Simulation summary

crystal	case	theory	remark	result
Ru(0001) with 1.0 Cl/nm² on the terrace	etch step *Ru + *Cl → RuCl(g) (the Ru is an adatom, and takes Cl from the terrace), surface area of 1.01 nm² per cell	RPBE//r2SCAN+rVV10	not checked against measurements; a structure isn't fully relaxed; its electronic state is in doubt	ΔE_rxn (to adsorbed products) 0.27 eV
the reaction CH3CH2CH2* → CH3CHCH2* + H* on Al-terminated γ-TiAl(110)	-	rev-vdW-DF2	not checked against measurements	ΔE_rxn (species adsorbed separately) 0.02 eV
reaction AlCpI2* → AlI2* + (Cp)* on Al-terminated Al3Ta(110)	-	optB88-vdW//rev-vdW-DF2	this method puts whole depositions too far uphill	ΔE_rxn (species adsorbed separately) 0.27 eV
reaction Ir(EtCp)* → Ir* + (EtCp)* on Al/Ir-terminated IrAl(110)	-	rev-vdW-DF2	this method puts whole depositions too far uphill	ΔE_rxn (species adsorbed separately) 1.04 eV